DFT results

Task: estimate the MGGAC result for Y2Mn3FeSi4 in No. 115.
Answer: average DOS within approximately ±0.2 eV of the Fermi level 0.526 states/eV per atom, spin polarisation of the electronic states near the Fermi level -8.65 % and highest spin moment of any atom 2.746 μ_B